According to MACE-MPA-0+D3(BJ) (machine-learned potential), MgCdZnO3 [P21] (+3% biaxial strain in the (001) plane, other dimensions held) has an energy relative to the unstrained cell of 18.48 meV/atom and a mean in-plane stress, positive in tension of 6.907 GPa.
At the PBE level, AlScN2 [C2/m] shows a volume of 10 Å³/atom.